Crystal  System  Method  Remark  Result
dimerized Si(100) slab (2×1 reconstruction, one terminal H per dimer atom)  band of the bend of SiH bonded to three Si (2 modes per cell) at the reacting site after the step Si-H* + MoO2Cl2 → Si-MoO2Cl* + HCl, supercell cross-section 1.2 nm²  DFT (PBEsol)  not checked against measurements; the product may have lower forms  infrared band strength per cell for out-of-plane polarisation 0.4 km/mol
a-SiO2 (4.1 OH/nm²)  band of the symmetric Si-Cl stretch of Cl bonded to Si (mixed with the motion of the slab's own bonds; skeletal bend at Si bonded to three Cl and O; one mode per cell) at the reacting site before the step O-H* + O-SiCl3* → (O)2SiCl2* + HCl (earlier: SiCl4 binds at O-H and loses Cl as HCl), supercell cross-section 1.5 nm²  DFT (PBEsol)  not checked against measurements; one small patch, and a learned potential made the glass; less sure, as it couples to atoms that were held; rough, from few k-points  IR band intensity per simulation cell (sum over both field directions parallel to the surface) 52 km/mol